Calculated properties

Task: estimate the TPSS result for NaAs [P212121] (at 2 GPa).
Answer: effective mass of electrons 0.30 m₀

Q: What does PBE give for Mg2Pb4S5Se [P3m1, No. 156]?
A: The effective mass of electrons is 0.55 m₀.

Q: What does LDA (VWN) give for SnGeBi2Te5 [R3m, No. 160] (remark: doubtful: the gap is so narrow that the bands may be inverted)?
A: The effective mass of electrons is 0.18 m₀.

Task: estimate the PBE result for HfZr3O8 [C2/m, No. 12] (remark: doubtful).
Answer: effective mass of electrons 0.82 m₀

Q: What does revPBE give for MgY2Te4 [P-6m2] (+2% biaxial strain in the (0001) plane) (remark: doubtful: the result may have an error that comes from the set-up or the analysis)?
A: The effective mass of electrons is 1.13 m₀.

Q: What does PBEsol give for NaHZnSiO4 [P212121, No. 19] (+2.25% biaxial strain parallel to (100))?
A: The effective mass of electrons is 0.44 m₀.

Task: estimate the SCAN result for Zn4SeTe3 [P3m1, No. 156] (remark: doubtful: the cell isn't fully relaxed).
Answer: effective mass of electrons 0.13 m₀

Q: What does GLLB-SC give for GaAlSb2 [R3m]?
A: The effective mass of electrons is 0.05 m₀.